Calculated properties

HoO(OH) (P63mc)
functional: DFT-HSE06
remark: 4f levels left out
calculated band gap: 5.87 eV